DFT results

scheelite-type calcium wolframate; DFT-HSE06; energy of formation -2.67 eV per atom [experimental value: formation enthalpy = -1645.2 kJ/mol (single crystal, 298 K)]
HgPb$_6$Se$_3$Te$_4$ (R3m, no. 160); DFT (LDA) (remark: doubtful: it includes the strain energy of another functional's geometry); energy of formation -0.14 eV per atom
LiNbRhTl (F-43m); PET-OMat-S (machine-learned potential); energy of formation -0.15 eV per atom
RbKPtH2 (R3m); DFT-r2SCAN; energy of formation -0.37 eV per atom
Hf-Zr-In compound Hf$_2$Zr$_3$In (P4/mmm, no. 123); PET-OMat-S (machine-learned potential); energy of formation -0.09 eV per atom
HfNi6Ge (P-6m2); r²SCAN+rVV10; energy of formation -0.27 eV per atom
ordered Cd$_{0.25}$Hg$_{0.75}$Te$_{0.75}$Se$_{0.25}$ (Cm, no. 8); DFT-PBEsol; energy of formation -0.22 eV per atom
CMo$_3$N$_3$Zr (Amm2, no. 38); rSCAN (remark: doubtful: it includes the strain energy of another functional's geometry); energy of formation -0.59 eV per atom
mercury tin bismuth antimonide (HgSnBiSb) (I2$_1$2$_1$2$_1$, no. 24); DFT-r2SCAN; energy of formation 0.06 eV per atom
Rh-Pt-Al compound RhPtAl$_2$ (Cmmm, no. 65); SevenNet-0 (machine-learned potential) (remark: doubtful: it relaxed to a cell whose proportions differ from the given one's by over 8%); energy of formation -1.05 eV per atom
ordered WSi$_{0.25}$Ge$_{1.75}$ (Imm2, no. 44); BLYP (remark: doubtful: it includes the strain energy of another functional's geometry); energy of formation 0.37 eV per atom
cadmium tungsten nitride (CdWN$_2$) (P6$_3$mc, no. 186); PET-OMat-S (machine-learned potential); energy of formation -0.11 eV per atom
lithium gold oxide (LiAuO$_2$) (Cmcm, no. 63); SevenNet-0 (machine-learned potential); energy of formation -0.77 eV per atom
scandium gallium indium sulfide (ScGaIn$_2$S$_6$) (Pm, no. 6); DFT-r2SCAN; energy of formation -1.10 eV per atom
HfPt$_2$S$_5$Se (P3m1, no. 156); rVV10; energy of formation -0.85 eV per atom
AsCaMgPSr (Cmc2$_1$, no. 36); mBEEF; energy of formation -1.22 eV per atom